Pd4 Ti3 (I4/mmm, tetragonal) by WC → DOS within ~0.2 eV of E_F 0.977 states/eV per atom